First-principles data

1. the aqueous cleavage of the Si-Si bond of SiH2-SiH2 in the ring SiH2(SiH2)4 (a cluster model of amorphous silicon) by F⁻, 3 further explicit waters, etchant at 1 mol/L, associative path: ωB97M-V/SMD//B3LYP-D4 (remark: this method missed its lab check; no saddle was found, so a constrained structure stands in for it; in ωB97M-V/SMD it lies below a neighboring minimum, so is no barrier from that side) Gibbs free energy of TS2 (Si–Si bond cleavage) relative to the separated reactants at 25 °C 67.0 kJ mol⁻¹, ΔG‡ for Si-O bond formation via TS3 measured from the separated reactants at 25 °C 69.7 kJ mol⁻¹
2. aqueous-phase B–O hydrolysis of the borosilicate glass model B(OH)2–OSi(OH)3 with H3O⁺ as the acid, 3 additional explicit water molecules, 1 M etchant, associative mechanism: LC-ωPBE-D3(BJ)/SMD//B3LYP-D4 (remark: this method missed its lab check; in ωB97M-V/SMD it lies below a neighboring minimum, so is no barrier from that side; probably too high, as the hydronium must stay beside the bond) ΔG(separated reactants → TS2) at 25 °C (H transfer) 60.5 kJ mol⁻¹
3. aqueous cleavage of the Si-O bond of Si(CH2SiH3)(OH)2-OSiH3 (a cluster model of a low-k film or a silane's monolayer) by HF with H3O⁺, 1 M pre-complexed etchant, +3 explicit H2O, associative route: ωB97M-V/C-PCM//B3LYP-D4 (remark: this method missed its lab check; in ωB97M-V/SMD it lies below a neighboring minimum, so is no barrier from that side) ΔG(separated reactants → TS2) at 25 °C (H transfer) 23.8 kJ mol⁻¹, G(TS4) − G(separated reactants) for H transfer at 25 °C 36.7 kJ mol⁻¹, Gibbs energy change from the separated reactants to the fifth transition state (Si–O bond rupture) at 25 °C 42.3 kJ mol⁻¹
4. the aqueous cleavage of the Ge-N bond of Ge(OH)3-NH2 (a cluster model of the oxidised surface of a nitride of Ge) by HF, 3 further explicit waters, etchant at 1 mol/L, associative path: LC-ωPBE-D3(BJ)/SMD//B3LYP-D4 (remark: this method missed its lab check; a structure keeps a stray imaginary mode) ΔG(isolated reactants → transition state 2) for cleavage of the Ge–N bond at 25 °C -0.8 kJ mol⁻¹
5. aqueous cleavage of the Si-O bond of SiH-O at a corner of the cage Si4O6, whose other corners bear H (a cluster model of hydrogen silsesquioxane) by HF, 3 additional explicit water molecules, 1 M etchant, associative mechanism: ωB97M-V/C-PCM//B3LYP-D4 (remark: this method missed its lab check; in ωB97M-V/SMD it lies below a neighboring minimum, so is no barrier from that side) Gibbs free energy of TS2 (Si–O bond cleavage with 2 H transfers) relative to the separated reactants at 25 °C 28.6 kJ mol⁻¹
6. hydrolysis of the Si–Ge bond in the SiGe cluster model SiH(GeH3)(SiH3)-GeH3 by H2O in aqueous solution, pure water, 3 explicit water molecules added, via the associative pathway: r2SCAN-D4/SMD//B3LYP-D4 (remark: this method missed its lab check; no saddle was found, so a constrained structure stands in for it) ΔG(isolated reactants → transition state 2) for cleavage of the Si–Ge bond at 25 °C 118.1 kJ mol⁻¹
7. breaking of the V-O bond in a cluster model of V2O5, VO(OH)2-OVO(OH)2, by aqueous H2O2 along a pathway that preserves the latter's O-O bond, 3 extra explicit H2O, [etchant] = 1 M, incoming ligand coordinates to the metal first: r2SCAN-D4/SMD//B3LYP-D4 (remark: this method missed its lab check; in ωB97M-V/SMD it lies below a neighboring minimum, so is no barrier from that side; includes the metal's uptake of water; the metal may hold too few waters; forms with a further bridge, which can be much lower, were left out) ΔG(separated reactants → TS2) at 25 °C (H transfer) 19.0 kJ mol⁻¹
8. H3O⁺-assisted cleavage of the Si–N bond of Si(NHSiH3)2(NH2)-NH2 (a Si3N4 model cluster) by HF in water, 1 M pre-complexed etchant, +3 explicit H2O, associative route: PBE0-D3(BJ)/SMD//B3LYP-D4 (remark: this method missed its lab check; in ωB97M-V/SMD it lies below a neighboring minimum, so is no barrier from that side) ΔG(TS2, 2 H transfers) vs. separated reactants at 25 °C -62.7 kJ mol⁻¹
9. aqueous-phase Si–N bond breaking by HF in silicon nitride modeled by the Si(NH2)3-NHSi(NH2)3 cluster, 3 additional explicit water molecules, 1 M etchant, associative mechanism: ωB97M-V/C-PCM//B3LYP-D4 (remark: this method missed its lab check; in ωB97M-V/SMD it lies below a neighboring minimum, so is no barrier from that side) ΔG(separated reactants → TS2) at 25 °C (H transfer) 9.1 kJ mol⁻¹
10. the aqueous cleavage of the P-O bond of PO(OH)2-OPO(OH)2 (a cluster model of phosphosilicate glass) by HF with H3O⁺, 3 further explicit waters, etchant at 1 mol/L, its parts already together, associative path: ωB97M-V/C-PCM//B3LYP-D4 (remark: this method missed its lab check; in ωB97M-V/SMD it lies below a neighboring minimum, so is no barrier from that side) ΔG(separated reactants → TS2) at 25 °C (H transfer) 44.5 kJ mol⁻¹
11. aqueous cleavage of the Si-B bond of SiH2(OH)-BH3⁻ (a cluster model of boron-doped silicon) by HF, 3 additional explicit water molecules, 1 M etchant, direct pathway without adduct formation: LC-ωPBE-D3(BJ)/SMD//B3LYP-D4 (remark: this method missed its lab check; no saddle was found, so a constrained structure stands in for it) Gibbs energy of the second transition state relative to the separated reactants (Si-F forms and Si-B breaks, 25 °C) 47.1 kJ/mol
12. aqueous cleavage of the Si-Si bond of Si(OH)-Si at a corner of a ten-atom cage cut from silicon and capped with H, as on a (111) face (a cluster model of silicon) by water, pure water, 3 explicit water molecules added, via the associative pathway: ωB97M-V/SMD//B3LYP-D4 (remark: this method missed its lab check; in ωB97M-V/SMD it lies below a neighboring minimum, so is no barrier from that side; the vibrations don't confirm a saddle) Gibbs free energy of TS2 (Si–Si bond cleavage) relative to the separated reactants at 25 °C 99.6 kJ mol⁻¹
13. the aqueous cleavage of the Si-O bond of Si(OSiH3)2F-OSiH3 (a cluster model of SiO2) by water (helped by H3PO4), 3 further explicit waters, etchant at 1 mol/L, associative path: r2SCAN-D4/SMD//B3LYP-D4 (remark: this method missed its lab check; in ωB97M-V/SMD it lies below a neighboring minimum, so is no barrier from that side) ΔG(separated reactants → TS2) at 25 °C (H transfer) 44.6 kJ mol⁻¹, ΔG‡ for H transfer via TS3 measured from the separated reactants at 25 °C 47.6 kJ mol⁻¹, ΔG(isolated reactants → Si–O cleavage TS4) at 25 °C 56.2 kJ mol⁻¹
14. aqueous reaction of HF with B(OH)F-OSi(OH)3 (a model cluster for borosilicate glass) that breaks the B–O bond, 3 additional explicit water molecules, 1 M etchant, associative mechanism: ωB97M-V/C-PCM//B3LYP-D4 (remark: this method missed its lab check; in ωB97M-V/SMD it lies below a neighboring minimum, so is no barrier from that side) ΔG(separated reactants → TS2) at 25 °C (H transfer) 10.3 kJ mol⁻¹
15. Si-F cleavage by H2O(l) in SiH3-F, pure water, 3 explicit water molecules added, via the associative pathway: ωB97M-V/C-PCM//B3LYP-D4 (remark: this method missed its lab check; in ωB97M-V/SMD it lies below a neighboring minimum, so is no barrier from that side) ΔG(TS2, 2 H transfers) vs. separated reactants at 25 °C 70.0 kJ mol⁻¹, G(TS3) − G(separated reactants) at 25 °C for Si–F bond breaking with 2 H transfers 71.5 kJ mol⁻¹
16. Si–O bond-breaking reaction of the SiO2 model cluster Si(OH)2F-OSi(OH)3 with HF and HCl in water, 1 M pre-complexed etchant, +3 explicit H2O, associative route: r2SCAN-D4/SMD//B3LYP-D4 (remark: this method missed its lab check; in ωB97M-V/SMD it lies below a neighboring minimum, so is no barrier from that side) ΔG(separated reactants → TS2) at 25 °C (H transfer) 14.0 kJ mol⁻¹